1. InGaZnO₄ (amorphous, quench rate = 3 K/ps), O atom (bonded to 2 In and 2 Ga; 3.98 Å from the defect) at interstitial H (charge -1; as a hydroxyl; nearest metals Ga at 2.4 Å, Ga at 2.4 Å, Zn at 2.5 Å, In at 3.1 Å and In at 3.2 Å): HSE06 on r2SCAN geometries (remark: such values missed their lab check; a learned potential made the glass; metals trap two of the electrons, and in HSE06 such forms are almost never as stable as charge +1; includes a lasting rearrangement of the glass) electric quadrupole coupling constant C_Q of the O-17 nucleus -2.40 MHz